First-principles data

According to r²SCAN with HSE06 band edges, V_{O} in Sr3BO3P (space group #194) has a (1+/2+) thermodynamic transition level above the valence band edge of 0.50 eV, a (1+/2+) thermodynamic transition level below the conduction band edge of 2.41 eV, a (0/1+) thermodynamic transition level above the valence band edge of 1.09 eV and a donor ionization energy (0/1+) of 1.82 eV.
According to r²SCAN+rVV10, an ordered W0.75Mo0.25Se2(0001) slab (space group #187) (top layer Se, then Mo, from the bulk band edges) has an electron affinity of 4.0 eV.
According to r²SCAN, a Heusler CrRu2Ge(1 1 0) slab (top layer CrRu2Ge, then CrRu2Ge) has a surface energy γ of 2.4 J/m2.
According to r²SCAN, the (Si_{Hf}–V_{Hf}) defect complex in zircon-type hafnium(IV) silicate (remark: Si_Hf–v_Hf(-4) may not be converged; v_Hf(-4) may not be converged) has an association energy ((Si_{Hf}–V_{Hf})′′′′ from Si_{Hf}× + V_{Hf}′′′′, energy released on pairing) of 3.18 eV.
According to r²SCAN, a PtMoTa6(1 1 4) slab (space group #139) (top layer PtMoTa6, then PtMoTa6) has a vacuum work function of 4.7 eV.
According to r²SCAN with HSE06 band edges, N_{O} in bismuth vanadium tetraoxide (space group #60) (site 8d at 0.15 0.31 0.04, in the growth that favours it most) has an E_form (E_F at midgap) of 2.76 eV.
At the r²SCAN level, the (0 1 0) face of švenekite (monocalcium arsenate) (top layer half a plane of H, then H and O, from the bulk band edges) shows an electron affinity of 3.2 eV.
According to r²SCAN with HSE06 band edges, Ca_{Sr} in ordered Sr0.5Ca0.5O (space group #141) (in the growth that favours it most) has an E_form (E_F at midgap) of 0.00 eV.
At the DD-RSH-CAM level, Sn_{Bi} in CuBi2SbO6 (space group #14) shows a (1−/1+) thermodynamic transition level above the valence band edge of 2.16 eV and a (1−/1+) thermodynamic transition level below the conduction band edge of 1.65 eV.
According to r²SCAN with HSE06 band edges, Ge vacancy in ternary skutterudite Rh2Ge3Se3 (space group R-3) (site 18f at 0.01 0.17 0.84, in the growth that favours it most) (remark: further charges may be stable) has an E_form (E_F at midgap) of 1.72 eV.
According to r²SCAN+rVV10, SnBa3P3 (space group #14) has a distance between the nearest tin and phosphorus atoms of 2.49 Å and a distance between the nearest barium and phosphorus atoms of 3.13 Å.
At the r²SCAN level, a Pt3Ba2O8(1 1 0) slab (space group #12) (top layer O, then O and Ba, from the bulk band edges) shows an E_vac − E_VBM of 4.0 eV.